DFT results

- ruthenium [P63/mmc], Ti_Ru-B_i pair, separated by 3.57 Å, 2 host atoms adjacent to both, 6 Ru around B, 96-site supercell: r2SCAN meta-GGA excess relaxation volume of the pair over the two separated defects combined 0.0 Å³, maximum host-atom displacement 0.13 angstrom, Bader charge on Ti 1.43 e, d_min(Ti-Ru) 2.64 angstrom, offset Δr(Ti) from the lattice site 0.02 angstrom, Bader charge on B -0.05 e
- nickel monoaluminide [Pm-3m], complex of substitutional Ru_Ni with off-centre O_Ni, CsCl prototype, 108-site cell, d_pair = 4.91 Å, d_sites = 4.05 Å, no host atom neighboring both defects, O adjacent to 4 Al + 1 Ni: r2SCAN meta-GGA excess relaxation volume of the pair over the two separated defects combined 0.0 Å³, maximum host-atom displacement 0.28 angstrom, Bader charge on Ru -3.01 e, d_min(Ru-Al) 2.50 angstrom, offset Δr(Ru) from the lattice site 0.02 angstrom, Bader charge on O -1.71 e
- molybdenum [Im-3m], Cu-S complex formed by replacing two Mo atoms with one Cu and one S, supercell of 108 sites, pair 2.96 Å apart on sites 2.73 Å apart, no host atom adjacent to both: r2SCAN meta-GGA excess relaxation volume of the pair over the two separated defects combined 0.5 Å³, maximum host-atom displacement 0.06 angstrom, Bader charge on Cu -0.36 e, d_min(Cu-Mo) 2.74 angstrom, offset Δr(Cu) from the lattice site 0.02 angstrom, Bader charge on S -1.03 e
- copper [Fm-3m], complex of two molybdenum atoms replacing two copper atoms, supercell of 108 sites, pair distance 2.37 Å, ideal sites 2.53 Å apart, 4 shared host neighbours: r2SCAN meta-GGA excess relaxation volume of the pair over the two separated defects combined 0.5 Å³, maximum host-atom displacement 0.14 angstrom, Bader charge on Mo 0.48 e, d_min(Mo-Cu) 2.59 angstrom, offset Δr(Mo) from the lattice site 0.08 angstrom
- ruthenium aluminide [Pm-3m], interstitial-interstitial C–O complex, CsCl-structured host, 108-site supercell, separation 3.66 Å, disjoint first-neighbour shells, local environment of C: 2 Al, 4 Ru and of O: 2 Al, 2 Ru: r2SCAN meta-GGA excess relaxation volume of the pair over the two separated defects combined 0.2 Å³, maximum host-atom displacement 0.44 angstrom, Bader charge on C -1.52 e, d_min(C-Al) 1.93 angstrom, Bader charge on O -1.42 e, d_min(O-Al) 1.81 angstrom